{"formula": "oxidative attack of peracetic acid on the Ge–Si bond of Ge(OH)F2–SiH3 (a cluster mimicking SiGe) in aqueous medium", "case": "3 additional explicit water molecules, 1 M etchant, stepwise oxidation", "xc": "ωB97M-V/SMD//B3LYP-D4", "remark": "this method missed its lab check; no saddle was found, so a constrained structure stands in for it", "Gibbs energy of the first transition state relative to the separated reactants (Si-O forms, Ge-Si breaks and 2 H transfers, 25 °C) [kJ/mol]": 32.0}
{"formula": "the aqueous cleavage of the Si-O bond of Si(OH)2F-OSi(OH)3 (a cluster model of SiO2) by H3PO4", "case": "1 further explicit water, etchant at 1 mol/L, associative path", "xc": "ωB97M-V/SMD//B3LYP-D4", "remark": "this method missed its lab check; in ωB97M-V/SMD it lies below a neighboring minimum, so is no barrier from that side", "ΔG‡(TS1) vs. separated reactants (Si–O formation, 25 °C) [kJ mol⁻¹]": 16.8}
{"formula": "aqueous cleavage of the Si-C bond of SiF3-C≡CH (a cluster model of a low-k film, as made or after a plasma) by OH⁻", "case": "with 3 extra explicit water molecules and 1 M etchant, via an associative route", "xc": "LC-ωPBE-D3(BJ)/SMD//B3LYP-D4", "remark": "this method missed its lab check; no saddle was found, so a constrained structure stands in for it", "Gibbs free energy of the first transition state (Si-O bond formation and H transfer) relative to the separated reactants at 25 °C [kJ mol⁻¹]": 36.7}
{"formula": "aqueous cleavage of the Si-O bond of Si(OH)3-OC2H5 (a cluster model of deposited SiO2) by water (helped by H3PO4)", "case": "with 3 extra explicit water molecules and 1 M etchant, via an associative route", "xc": "PBE0-D3(BJ)/SMD//B3LYP-D4", "remark": "this method missed its lab check; in ωB97M-V/SMD it lies below a neighboring minimum, so is no barrier from that side", "Gibbs free energy of the first transition state (Si-O bond formation and H transfer) relative to the separated reactants at 25 °C [kJ mol⁻¹]": 59.7, "G_rel of the 3rd TS (Si-O bond-breaking step, T = 25 °C, zero at isolated reactants) [kJ mol⁻¹]": 65.7}
{"formula": "splitting of the silicon model compound SiF3-SiH2SiH3 at the Si-Si bond by the F⁻ anion in water", "case": "with 3 extra explicit water molecules and 1 M etchant, via an associative route", "xc": "ωB97M-V/C-PCM//B3LYP-D4", "remark": "this method missed its lab check; no saddle was found, so a constrained structure stands in for it", "ΔG‡(TS1) vs. separated reactants (Si–F formation, 25 °C) [kJ mol⁻¹]": 29.5}
{"formula": "the aqueous cleavage of the Si-N bond of SiF3-NHSi(CH3)3 (a cluster model of SiCN) by H3PO4", "case": "3 further explicit waters, etchant at 1 mol/L, associative path", "xc": "ωB97M-V/C-PCM//B3LYP-D4", "remark": "this method missed its lab check; in ωB97M-V/SMD it lies below a neighboring minimum, so is no barrier from that side", "ΔG‡(TS1) vs. separated reactants (Si–O formation, 25 °C) [kJ mol⁻¹]": 35.3, "ΔG_TS4 relative to the sum of the isolated reactants (H transfer, T = 25 °C) [kJ mol⁻¹]": -27.7}
{"formula": "Ge–O bond cleavage by F⁻ in the germanium silicate cluster model GeF3-OSi(OH)3 in aqueous solution", "case": "with 3 extra explicit water molecules and 1 M etchant, via an associative route", "xc": "ωB97M-V/C-PCM//B3LYP-D4", "remark": "this method missed its lab check; no saddle was found, so a constrained structure stands in for it; in ωB97M-V/SMD it lies below a neighboring minimum, so is no barrier from that side", "ΔG‡(TS1) vs. separated reactants (Ge–F formation, 25 °C) [kJ mol⁻¹]": 3.8}
{"formula": "the aqueous oxidation of the Si-Si bond of SiF2-Si on an edge of a ten-atom cage cut from silicon and capped with H, as on a (100) face (a cluster model of silicon) by H2O2 with HCl", "case": "3 further explicit waters, etchant at 1 mol/L, its parts already together, multistep oxidation", "xc": "ωB97M-V/SMD//B3LYP-D4", "remark": "this method missed its lab check; in ωB97M-V/SMD it lies below a neighboring minimum, so is no barrier from that side", "Gibbs free energy of the first transition state (Si-O bond formation and H transfer) relative to the separated reactants at 25 °C [kJ mol⁻¹]": 52.3}